First-principles data

Within the Bethe-Salpeter equation (on r2SCAN's bands), rhombohedral Ge₂ICl₇ (R3m) is found to have a binding energy of the lowest singlet exciton by the Bethe-Salpeter equation of 2.408 eV, a height of the first bright exciton above the lowest singlet of 1334 meV, a total oscillator strength of the first bright exciton of 0.47 per nm³, a best-polarised oscillator strength of the first bright exciton of 1.4 per nm³ and a height of the lowest singlet exciton above the lowest triplet of 485.6 meV. trigonal HgVAsO₆ (P3) was studied in the Bethe-Salpeter equation (on r2SCAN's bands), where its binding energy of the lowest singlet exciton by the Bethe-Salpeter equation equals 0.271 eV, its height of the first bright exciton above the lowest singlet equals 0.000 meV, its total oscillator strength of the first bright exciton equals 0.39 per nm³ and its height of the lowest singlet exciton above the lowest triplet equals 60.2 meV. Within the Bethe-Salpeter equation (on r2SCAN's bands), tetragonal KLiZnO₂ (I4̄m2) is found to have a binding energy of the lowest singlet exciton by the Bethe-Salpeter equation of 0.531 eV, a height of the first bright exciton above the lowest singlet of 0.000 meV, a separation of the lowest singlet from the first that isn't dark of 0.000 meV, a total oscillator strength of the first bright exciton of 0.51 per nm³, a best-polarised oscillator strength of the first bright exciton of 1.5 per nm³ and a height of the lowest singlet exciton above the lowest triplet of 234.4 meV. Within the Bethe-Salpeter equation (on r2SCAN's bands), orthorhombic SeO₂ (P2₁2₁2₁) is found to have a binding energy of the lowest singlet exciton by the Bethe-Salpeter equation of 1.105 eV, a height of the first bright exciton above the lowest singlet of 112 meV, a separation of the lowest singlet from the first that isn't dark of 112 meV, a total oscillator strength of the first bright exciton of 2.48 per nm³, a best-polarised oscillator strength of the first bright exciton of 7.4 per nm³ and a height of the lowest singlet exciton above the lowest triplet of 471.9 meV. Sc2OSI2 (P21/m) was studied in the Bethe-Salpeter equation (on r2SCAN's bands), where its binding energy of the lowest singlet exciton by the Bethe-Salpeter equation equals 0.398 eV, its height of the first bright exciton above the lowest singlet equals 120 meV and its height of the lowest singlet exciton above the lowest triplet equals 38.7 meV. tetragonal Cs₂KHgH₄F (I4/mcm) was studied in the Bethe-Salpeter equation (on r2SCAN's bands), where its binding energy of the lowest singlet exciton by the Bethe-Salpeter equation equals 0.652 eV, its height of the first bright exciton above the lowest singlet equals 0.000 meV, its total oscillator strength of the first bright exciton equals 1.03 per nm³, its best-polarised oscillator strength of the first bright exciton equals 3.1 per nm³ and its height of the lowest singlet exciton above the lowest triplet equals 618.5 meV. Within the Bethe-Salpeter equation (on r2SCAN's bands), zircon-type BiVO₄ (gap: HSE06) is found to have a binding energy of the lowest singlet exciton by the Bethe-Salpeter equation of 0.464 eV, a height of the first bright exciton above the lowest singlet of 0.000 meV, a separation of the lowest singlet from the first that isn't dark of 0.000 meV, a total oscillator strength of the first bright exciton of 2.32 per nm³, a best-polarised oscillator strength of the first bright exciton of 7.0 per nm³ and a height of the lowest singlet exciton above the lowest triplet of 192.4 meV. orthorhombic KAgCrO₄ (Cmcm) was studied in the Bethe-Salpeter equation (on r2SCAN's bands), where its binding energy of the lowest singlet exciton by the Bethe-Salpeter equation equals 0.705 eV, its height of the first bright exciton above the lowest singlet equals 0.000 meV, its separation of the lowest singlet from the first that isn't dark equals 0.000 meV, its total oscillator strength of the first bright exciton equals 0.18 per nm³, its best-polarised oscillator strength of the first bright exciton equals 0.5 per nm³ and its height of the lowest singlet exciton above the lowest triplet equals 200.1 meV. monoclinic Cs₄(N₃)(OCN)₃ (Pm) was studied in the Bethe-Salpeter equation (on r2SCAN's bands), where its binding energy of the lowest singlet exciton by the Bethe-Salpeter equation equals 3.026 eV, its separation of the first bright exciton from the lowest singlet equals 2388 meV, its total oscillator strength of the first bright exciton equals 0.18 per nm³, its best-polarised oscillator strength of the first bright exciton equals 0.5 per nm³ and its height of the lowest singlet exciton above the lowest triplet equals 957.5 meV. Within the Bethe-Salpeter equation (on r2SCAN's bands), tetragonal KNaLi₁₂S₇ (P4/nmm) is found to have a binding energy of the lowest singlet exciton by the Bethe-Salpeter equation of 0.347 eV. rhombohedral CsPbF₃ was studied in the Bethe-Salpeter equation (on r2SCAN's bands), where its binding energy of the lowest singlet exciton by the Bethe-Salpeter equation equals 0.721 eV, its height of the first bright exciton above the lowest singlet equals 0.000 meV, its total oscillator strength of the first bright exciton equals 5.03 per nm³ and its height of the lowest singlet exciton above the lowest triplet equals 404.8 meV. monoclinic CaTaO₂N (Cc) was studied in the Bethe-Salpeter equation (on r2SCAN's bands), where its binding energy of the lowest singlet exciton by the Bethe-Salpeter equation equals 0.313 eV, its height of the first bright exciton above the lowest singlet equals 106 meV, its total oscillator strength of the first bright exciton equals 0.89 per nm³ and its best-polarised oscillator strength of the first bright exciton equals 2.7 per nm³. Within the Bethe-Salpeter equation (on r2SCAN's bands), monoclinic SbOCl (C2/m) is found to have a binding energy of the lowest singlet exciton by the Bethe-Salpeter equation of 0.364 eV, a height of the first bright exciton above the lowest singlet of 0.000 meV, a total oscillator strength of the first bright exciton of 1.18 per nm³ and a best-polarised oscillator strength of the first bright exciton of 3.5 per nm³. rhombohedral KNaH₂ (R3̄m) was studied in the Bethe-Salpeter equation (on r2SCAN's bands), where its binding energy of the lowest singlet exciton by the Bethe-Salpeter equation equals 1.106 eV, its height of the first bright exciton above the lowest singlet equals 0.000 meV, its total oscillator strength of the first bright exciton equals 11.23 per nm³, its best-polarised oscillator strength of the first bright exciton equals 16.8 per nm³ and its height of the lowest singlet exciton above the lowest triplet equals 387.0 meV. Within the Bethe-Salpeter equation (on r2SCAN's bands), orthorhombic KZnInBrCl₃ (Pnma) is found to have a binding energy of the lowest singlet exciton by the Bethe-Salpeter equation of 1.046 eV, a height of the first bright exciton above the lowest singlet of 0.000 meV, a separation of the lowest singlet from the first that isn't dark of 0.000 meV, a total oscillator strength of the first bright exciton of 2.96 per nm³, a best-polarised oscillator strength of the first bright exciton of 8.9 per nm³ and a height of the lowest singlet exciton above the lowest triplet of 930.9 meV. monoclinic Sr₂(PF₆)₂ClF (C2) (gap: G0W0) was studied in the Bethe-Salpeter equation (on r2SCAN's bands), where its binding energy of the lowest singlet exciton by the Bethe-Salpeter equation equals 1.407 eV, its height of the first bright exciton above the lowest singlet equals 70 meV, its separation of the lowest singlet from the first that isn't dark equals 0.000 meV, its total oscillator strength of the first bright exciton equals 0.35 per nm³, its best-polarised oscillator strength of the first bright exciton equals 1.0 per nm³ and its height of the lowest singlet exciton above the lowest triplet equals 122.6 meV. tetragonal KNbN₂ (I4̄2d) was studied in the Bethe-Salpeter equation (on r2SCAN's bands), where its binding energy of the lowest singlet exciton by the Bethe-Salpeter equation equals 0.314 eV, its height of the first bright exciton above the lowest singlet equals 0.000 meV, its separation of the lowest singlet from the first that isn't dark equals 0.000 meV, its total oscillator strength of the first bright exciton equals 3.61 per nm³, its best-polarised oscillator strength of the first bright exciton equals 5.4 per nm³ and its height of the lowest singlet exciton above the lowest triplet equals 55.9 meV. NaSn(SO4)F (P-1) was studied in the Bethe-Salpeter equation (on r2SCAN's bands), where its binding energy of the lowest singlet exciton by the Bethe-Salpeter equation equals 1.085 eV, its height of the first bright exciton above the lowest singlet equals 0.000 meV, its separation of the lowest singlet from the first that isn't dark equals 0.000 meV, its total oscillator strength of the first bright exciton equals 3.80 per nm³, its best-polarised oscillator strength of the first bright exciton equals 11.4 per nm³ and its height of the lowest singlet exciton above the lowest triplet equals 693.3 meV. trigonal CdBr₂ (P3̄m1) was studied in the Bethe-Salpeter equation (on r2SCAN's bands), where its binding energy of the lowest singlet exciton by the Bethe-Salpeter equation equals 0.383 eV, its height of the first bright exciton above the lowest singlet equals 88 meV, its total oscillator strength of the first bright exciton equals 0.45 per nm³ and its height of the lowest singlet exciton above the lowest triplet equals 126.2 meV. orthorhombic Si₂ON₂ (Cmc2₁) was studied in the Bethe-Salpeter equation (on r2SCAN's bands), where its binding energy of the lowest singlet exciton by the Bethe-Salpeter equation equals 0.563 eV and its height of the lowest singlet exciton above the lowest triplet equals 124.3 meV. K5BP2Cl2 (Cmmm) was studied in the Bethe-Salpeter equation (on r2SCAN's bands), where its binding energy of the lowest singlet exciton by the Bethe-Salpeter equation equals 1.092 eV, its height of the first bright exciton above the lowest singlet equals 205 meV, its separation of the lowest singlet from the first that isn't dark equals 205 meV, its total oscillator strength of the first bright exciton equals 0.13 per nm³, its best-polarised oscillator strength of the first bright exciton equals 0.4 per nm³ and its height of the lowest singlet exciton above the lowest triplet equals 353.8 meV. cubic KYO₂ (Fd3̄m) (gap: G0W0) was studied in the Bethe-Salpeter equation (on r2SCAN's bands), where its binding energy of the lowest singlet exciton by the Bethe-Salpeter equation equals 0.624 eV, its height of the first bright exciton above the lowest singlet equals 277 meV, its separation of the lowest singlet from the first that isn't dark equals 13 meV, its total oscillator strength of the first bright exciton equals 3.12 per nm³, its best-polarised oscillator strength of the first bright exciton equals 3.1 per nm³ and its height of the lowest singlet exciton above the lowest triplet equals 40.8 meV. Within the Bethe-Salpeter equation (on r2SCAN's bands), tetragonal KBH₄ (P4₂/nmc) is found to have a binding energy of the lowest singlet exciton by the Bethe-Salpeter equation of 1.434 eV, a height of the first bright exciton above the lowest singlet of 114 meV, a total oscillator strength of the first bright exciton of 2.05 per nm³, a best-polarised oscillator strength of the first bright exciton of 3.1 per nm³ and a height of the lowest singlet exciton above the lowest triplet of 440.8 meV. Within the Bethe-Salpeter equation (on r2SCAN's bands), orthorhombic InOCl (Pmmn) is found to have a binding energy of the lowest singlet exciton by the Bethe-Salpeter equation of 0.462 eV, a height of the first bright exciton above the lowest singlet of 0.000 meV, a total oscillator strength of the first bright exciton of 0.23 per nm³, a best-polarised oscillator strength of the first bright exciton of 0.7 per nm³ and a height of the lowest singlet exciton above the lowest triplet of 75.9 meV.